First-principles data

According to r²SCAN, Hf3Ti3CoTe2 (space group P-62m) has a formation energy of -0.5 eV per atom.

At the r²SCAN level, ZrVB2 (space group Amm2) shows a formation energy of -0.7 eV per atom.

At the r²SCAN level, Ca3HfSi2O9 (space group P2_1/c) shows a formation energy of -3.4 eV per atom.

At the r2SCAN+rVV10 level, C24H30Fe4O14 (space group P-1) shows a formation energy of -0.6 eV per atom.

According to r²SCAN, SrPtZn11 (space group C2/m) has a formation energy of -0.2 eV per atom.

According to r²SCAN, NiPdPtIn (space group F-43m) has a formation energy of -0.3 eV per atom.

According to r²SCAN, Sc2Ni2Si (space group C2/c) has a formation energy of -0.7 eV per atom.

According to r²SCAN, HfFeCo2B (space group P4/mmm) has a formation energy of -0.2 eV per atom.

At the r²SCAN level, Sr2Pd3GeSb4 (space group P-4m2) shows a formation energy of -0.7 eV per atom.

According to r²SCAN, KZn2Ge2 (space group I4/mmm) has a formation energy of -0.1 eV per atom.

According to r²SCAN, Li3Ag(NO3)4 (space group R32) has a formation energy of -0.8 eV per atom.

According to r²SCAN, MgCoP (space group P4/nmm) has a formation energy of -0.6 eV per atom.

At the r2SCAN+rVV10 level, Cs2LiAs (space group Cmcm) shows a formation energy of -0.6 eV per atom.

According to r²SCAN, Y5PdAg4 (space group P4/mmm) has a formation energy of -0.4 eV per atom.

At the r²SCAN level, Ag7Te3S (space group Cm) shows a formation energy of -0.1 eV per atom.

At the r2SCAN+U level, Sr12Fe8O27 (space group P-1) shows a formation energy of -2.4 eV per atom.

According to r²SCAN, K2CeUN4 (space group P2/m) has a formation energy of -1.2 eV per atom.

According to r2SCAN+rVV10, Rb2Np2PuTe6 (space group C2/m) has a formation energy of -1.3 eV per atom.

According to r²SCAN, V5Fe4Zn (space group P4/mmm) has a formation energy of 0.0 eV per atom.

According to r²SCAN, LaCoCuGa2 (space group P4/nmm) has a formation energy of -0.4 eV per atom.

According to r²SCAN, Cu2ZrTeSe2 (space group C2/m) has a formation energy of -0.8 eV per atom.

According to r²SCAN, ScPt5Al2 (space group I4/mmm) has a formation energy of -1.1 eV per atom.

At the r²SCAN level, Fe2CuGe2 (space group Pmma) shows a formation energy of 0.0 eV per atom.

According to r²SCAN, X1-Er2SiO5 has a formation energy of -3.7 eV per atom.